Calculated properties

Within the learned potential PET-OMat (on structures that it relaxed and DFT didn't), AsLa5Sb3 in P63/mcm, no. 193 (ion: La, by: vacancy) is found to have an activation energy for La vacancy hopping (machine-learned force field) of 1.09 eV and an activation energy for lanthanum migration in all three dimensions by the vacancy mechanism, from a machine-learned interatomic potential of 1.87 eV.